Calculated properties

With r2SCAN, we obtain for Nb segregated at the Σ5 (310)[001] symmetric tilt grain boundary in fcc Cu (0.81 nm² per solute atom) (remark: this method missed its lab check) a segregation energy at the most stable site, relative to a substitutional site in bulk Cu (negative = favorable segregation) of -1.22 eV.